Computed values

## GaTaO4 (Pna21)
r2SCAN+SOC results
valence spin splitting: 3 meV
conduction spin splitting: 0.00 meV
conduction spin splitting coefficient α: 0.07 eV Å

## Sr2Rh3PdGa4 (P-4m2)
DFT-r2SCAN results
colour CIELAB (L*): 81
colour CIELAB (a*): 3
colour CIELAB (b*): 4
colour CIELAB (C*): 5

## Tl2NiHfO6 (R3)
r2SCAN+U results
quadrupole coupling size (Hf): 301 MHz
highest NQR line (Hf): 64.6 MHz

## SrMn3Br8 (R-3m)
r2SCAN+U+rVV10 results
distance to the next valence band of its spin: 0.00 eV

## Ir3PdSn4 (P2/m)
DFT-r2SCAN results
mean Bader basin volume (Ir): 21.9 Å³
mean Bader basin volume (Pd): 19.3 Å³
mean Bader basin volume (Sn): 18.0 Å³

## CaMgAu4 (P6/mmm)
DFT-r2SCAN results
reflectance (450 nm): 62 %
reflectance (550 nm): 73 %
reflectance (633 nm): 71 %
reflectance (650 nm): 71 %

## Cs3UI6 (P42/m)
r2SCAN+U results
magnetisation: 0.069 T

## LiBiIn4S8 (R3m)
DFT-r2SCAN results
electron mass (in the ab plane): 0.19 m_e
electron mass (along c): 0.16 m_e